First-principles data

wurtzite ZnO [#186], Sn dopant on a Zn site adjacent to a vacant O site, ground-state configuration in each charge state; HSE06 (remark: not checked against measurements); ΔEf (q = +2, EF = E_VBM) at a hydrostatic volume change ΔV/V0 = -1.5%: 136 meV; ΔEf (q = +2, EF = E_VBM) at a hydrostatic volume change ΔV/V0 = +1.5%: -146 meV; E_form(ε_biax = -2%) − E_form(ε_biax = 0), (001) plane, q = +2, EF = EV: 231 meV; E_form(ε_biax = +2%) − E_form(ε_biax = 0), (001) plane, q = +2, EF = EV: -299 meV; formation energy at -1% strain under [100] uniaxial stress relative to the unstrained crystal, charge state +2, energetically most favourable orientation, Fermi level at the valence band maximum: 68 meV; formation energy at +1% strain under [100] uniaxial stress relative to the unstrained crystal, charge state +2, energetically most favourable orientation, Fermi level at the valence band maximum: -10 meV
zinc blende ZnSe [#216], Cl dopant on a Se site, ground-state configuration in each charge state; HSE06 (remark: not checked against measurements); ΔEf (q = +1, EF = E_VBM) at a hydrostatic volume change ΔV/V0 = -1.5%: 32 meV; ΔEf (q = +1, EF = E_VBM) at a hydrostatic volume change ΔV/V0 = +1.5%: -34 meV; E_form(ε_biax = -2%) − E_form(ε_biax = 0), (001) plane, q = +1, EF = EV: 88 meV; E_form(ε_biax = +2%) − E_form(ε_biax = 0), (001) plane, q = +1, EF = EV: 52 meV; change in defect formation energy at -1% strain under uniaxial stress along [110], charge state +1, Fermi level at the VBM: 53 meV; change in defect formation energy at +1% strain under uniaxial stress along [110], charge state +1, Fermi level at the VBM: 15 meV
α-GaN, Fe dopant on a Ga site adjacent to a Ge dopant on a Ga site, ground-state configuration in each charge state; HSE06 (remark: not checked against measurements); formation energy relative to the unstrained crystal at -1.5% hydrostatic volume strain, defect charge 0: 28 meV; formation energy relative to the unstrained crystal at +1.5% hydrostatic volume strain, defect charge 0: -28 meV; ΔE_form (-2% biaxial strain, (001) plane, q = 0): 62 meV; ΔE_form (+2% biaxial strain, (001) plane, q = 0): -85 meV; change in defect formation energy at -1% strain under uniaxial stress along [100] for charge state 0, most favorable orientation: 1 meV; change in defect formation energy at +1% strain under uniaxial stress along [100] for charge state 0, most favorable orientation: -25 meV
HfSiO₄ [#141], Co dopant on a Hf site, ground-state configuration in each charge state; HSE06 (remark: the supercell may bias an open shell's anisotropy; not checked against measurements); ΔEf (q = -2, EF = E_VBM) at a hydrostatic volume change ΔV/V0 = -1.5%: 63 meV; ΔEf (q = -2, EF = E_VBM) at a hydrostatic volume change ΔV/V0 = +1.5%: -82 meV; E_form(ε_biax = -2%) − E_form(ε_biax = 0), (001) plane, q = -2, EF = EV: -53 meV; E_form(ε_biax = +2%) − E_form(ε_biax = 0), (001) plane, q = -2, EF = EV: -101 meV; formation energy at -1% strain under [100] uniaxial stress relative to the unstrained crystal, charge state -2, energetically most favourable orientation, Fermi level at the valence band maximum: -14 meV; formation energy at +1% strain under [100] uniaxial stress relative to the unstrained crystal, charge state -2, energetically most favourable orientation, Fermi level at the valence band maximum: -22 meV
rhombohedral LaAlO3 [R-3c], Hf on Al's site next to interstitial H, in its lowest form at each charge; HSE06 (remark: rough, as the host's stress is far from linear; not checked against measurements); formation energy relative to the unstrained crystal at -1.5% hydrostatic volume strain, defect charge 0: 390 meV; formation energy relative to the unstrained crystal at +1.5% hydrostatic volume strain, defect charge 0: -374 meV; ΔE_form (+2% biaxial strain, (001) plane, q = 0): -792 meV; change in defect formation energy at -1% strain under uniaxial stress along [100] for charge state 0, most favorable orientation: 32 meV
zinc blende GaP [#216], S dopant on a P site adjacent to a vacant Ga site, ground-state configuration in each charge state; HSE06 (remark: not checked against measurements); ΔEf (q = -1, EF = E_VBM) at a hydrostatic volume change ΔV/V0 = -1.5%: -88 meV; ΔEf (q = -1, EF = E_VBM) at a hydrostatic volume change ΔV/V0 = +1.5%: 66 meV; E_f(ε) − E_f(0) for charge state q = -1 with EF at the VBM, biaxial strain ε = +2% in the (001) plane, most favorable orientation: -106 meV; formation energy at -1% strain under [110] uniaxial stress relative to the unstrained crystal, charge state -1, energetically most favourable orientation, Fermi level at the valence band maximum: -134 meV; formation energy at +1% strain under [110] uniaxial stress relative to the unstrained crystal, charge state -1, energetically most favourable orientation, Fermi level at the valence band maximum: -30 meV
4H-SiC [#186], Be dopant on a Si site adjacent to a Cl dopant on a C site, ground-state configuration in each charge state; HSE06 (remark: not checked against measurements); ΔEf (q = +1, EF = E_VBM) at a hydrostatic volume change ΔV/V0 = -1.5%: 146 meV; ΔEf (q = +1, EF = E_VBM) at a hydrostatic volume change ΔV/V0 = +1.5%: -148 meV; E_form(ε_biax = -2%) − E_form(ε_biax = 0), (001) plane, q = +1, EF = EV: 426 meV; E_form(ε_biax = +2%) − E_form(ε_biax = 0), (001) plane, q = +1, EF = EV: -293 meV; formation energy at -1% strain under [100] uniaxial stress relative to the unstrained crystal, charge state +1, energetically most favourable orientation, Fermi level at the valence band maximum: 135 meV; formation energy at +1% strain under [100] uniaxial stress relative to the unstrained crystal, charge state +1, energetically most favourable orientation, Fermi level at the valence band maximum: -43 meV
beta-Si₃N₄ [#176], Hf dopant on a Si site adjacent to a vacant N site, ground-state configuration in each charge state; HSE06 (remark: not checked against measurements); ΔEf (q = +1, EF = E_VBM) at a hydrostatic volume change ΔV/V0 = -1.5%: 115 meV; ΔEf (q = +1, EF = E_VBM) at a hydrostatic volume change ΔV/V0 = +1.5%: -126 meV; E_form(ε_biax = -2%) − E_form(ε_biax = 0), (001) plane, q = +1, EF = EV: 147 meV; E_form(ε_biax = +2%) − E_form(ε_biax = 0), (001) plane, q = +1, EF = EV: -308 meV; formation energy at -1% strain under [100] uniaxial stress relative to the unstrained crystal, charge state +1, energetically most favourable orientation, Fermi level at the valence band maximum: -45 meV; formation energy at +1% strain under [100] uniaxial stress relative to the unstrained crystal, charge state +1, energetically most favourable orientation, Fermi level at the valence band maximum: -112 meV
Cu₂O [#224], Zn dopant on a Cu site adjacent to interstitial H, ground-state configuration in each charge state; HSE06 (remark: not checked against measurements); formation energy relative to the unstrained crystal at -1.5% hydrostatic volume strain, defect charge 0: 54 meV; formation energy relative to the unstrained crystal at +1.5% hydrostatic volume strain, defect charge 0: -57 meV; E_f(ε) − E_f(0) for charge state q = 0, biaxial strain ε = -2% in the (001) plane, most favorable orientation: -59 meV; E_f(ε) − E_f(0) for charge state q = 0, biaxial strain ε = +2% in the (001) plane, most favorable orientation: -64 meV; change in defect formation energy at -1% strain under uniaxial stress along [110] for charge state 0, most favorable orientation: -13 meV; change in defect formation energy at +1% strain under uniaxial stress along [110] for charge state 0, most favorable orientation: -12 meV
cassiterite (SnO₂), N dopant on an O site adjacent to a Sb dopant on a Sn site, ground-state configuration in each charge state; HSE06 (remark: the supercell may bias an open shell's anisotropy; not checked against measurements); ΔEf (q = +1, EF = E_VBM) at a hydrostatic volume change ΔV/V0 = -1.5%: -2 meV; ΔEf (q = +1, EF = E_VBM) at a hydrostatic volume change ΔV/V0 = +1.5%: 0 meV; E_form(ε_biax = -2%) − E_form(ε_biax = 0), (001) plane, q = +1, EF = EV: -11 meV; E_form(ε_biax = +2%) − E_form(ε_biax = 0), (001) plane, q = +1, EF = EV: -2 meV; change in defect formation energy at -1% strain under uniaxial stress along [100], charge state +1, Fermi level at the VBM: -3 meV; change in defect formation energy at +1% strain under uniaxial stress along [100], charge state +1, Fermi level at the VBM: -2 meV
monoclinic ZrO2 [P21/c], Al on Zr's site next to Ta on Zr's site, in its lowest form at each charge; HSE06 (remark: the supercell may bias an open shell's anisotropy; not checked against measurements); ΔEf (q = -1, EF = E_VBM) at a hydrostatic volume change ΔV/V0 = -1.5%: -125 meV; ΔEf (q = -1, EF = E_VBM) at a hydrostatic volume change ΔV/V0 = +1.5%: 146 meV; E_form(ε_biax = -2%) − E_form(ε_biax = 0), (001) plane, q = -1, EF = EV: -426 meV; E_form(ε_biax = +2%) − E_form(ε_biax = 0), (001) plane, q = -1, EF = EV: 385 meV; change in defect formation energy at -1% strain under uniaxial stress along [100], charge state -1, Fermi level at the VBM: -6 meV; change in defect formation energy at +1% strain under uniaxial stress along [100], charge state -1, Fermi level at the VBM: 14 meV
cubic diamond (C), substitutional Sn adjacent to interstitial H, ground-state configuration in each charge state; HSE06; ΔEf (q = +1, EF = E_VBM) at a hydrostatic volume change ΔV/V0 = -1.5%: 829 meV; ΔEf (q = +1, EF = E_VBM) at a hydrostatic volume change ΔV/V0 = +1.5%: -809 meV; E_f(ε) − E_f(0) for charge state q = +1 with EF at the VBM, biaxial strain ε = -2% in the (001) plane, most favorable orientation: 2093 meV; E_f(ε) − E_f(0) for charge state q = +1 with EF at the VBM, biaxial strain ε = +2% in the (001) plane, most favorable orientation: -1643 meV; formation energy at -1% strain under [110] uniaxial stress relative to the unstrained crystal, charge state +1, energetically most favourable orientation, Fermi level at the valence band maximum: 469 meV; formation energy at +1% strain under [110] uniaxial stress relative to the unstrained crystal, charge state +1, energetically most favourable orientation, Fermi level at the valence band maximum: -469 meV